Crystal, Symmetry, Case, Theory, Remark, Result
orthorhombic SrPdPt₂O₆, Cmmm, +1.5% (100) biaxial strain, HSE06, -, average volume per atom 12.4 A^3/atom
trigonal Ti₅VC₆, P3̄m1, -, r2SCAN-L, doubtful: it includes the strain energy of another functional's geometry, ΔH_f -0.94 eV per atom
TiSe2Cl2, P-1, -, rVV10, -, ΔH_f -1.17 eV per atom
trigonal SnSi₅, P3m1, "(0001)-plane biaxial strain: +3%, cell clamped out of plane", PBEsol, -, strain energy per atom 22.58 meV per atom; average in-plane stress (tensile positive) 5.193 GPa
rhombohedral CaGa₂P₂O₇, R32, -, r2SCAN, -, CBM effective mass 1.10 m₀
Ba3CaTe4, P4/mmm, -, r2SCAN, -, lowest zone-centre optic mode frequency (negative when imaginary) 31.23 1/cm; mean electronic dielectric constant ε_∞ 5.463; long-wavelength index of refraction (isotropic average) 2.337
YSc2GaN4, Cmmm, -1.6% biaxial strain in the (001) plane, r2SCAN, -, maximum distance from Ga to its first-shell neighbors 2.249 Å; out-of-plane strain normal to (001) 0.948 %
hexagonal MoVS₂Se₂, P6̄m2, -, r2SCAN+D3(BJ), -, N(E) within ~0.2 eV of E_F 0.270 states/eV per atom; spin polarization near E_F -40.20 %; Hill shear modulus 33.65 GPa; polycrystalline Young's modulus (Hill) 82.06 GPa; elastic stiffness c11 176.7 GPa; elastic stiffness c12 37.40 GPa
tetragonal Sr₂In, I4/mmm, -, OFR2, -, N(E) within ~0.2 eV of E_F 0.764 states/eV per atom; mean Fermi velocity ⟨v_F⟩ 4.856 10⁵ m/s
tetragonal ZrAuGe₂, P4/nmm, -, rev-vdW-DF2, -, average volume per atom 18.5 A^3/atom
rhombohedral B₂PN, R3m, -, AM05, -, average volume per atom 8.8 A^3/atom
cubic CrRu₂Zn, Fm3̄m, under 10 GPa, HISS, -, average volume per atom 12.3 A^3/atom
orthorhombic CaB₂Te₄, Cccm, -, SevenNet-0 (machine-learned potential), -, average volume per atom 27.2 A^3/atom
monoclinic AuAlS₂, C2/c, -, PBEsol, doubtful, static ε_r 12.9
trigonal SnTiSe₂Te₂, P3m1, -, rVV10, -, B_0 32 GPa
tetragonal TaPd₂, I4/mmm, -, optB88-vdW, -, N(E) within ~0.2 eV of E_F 0.520 states/eV per atom; mean Fermi velocity ⟨v_F⟩ 4.068 10⁵ m/s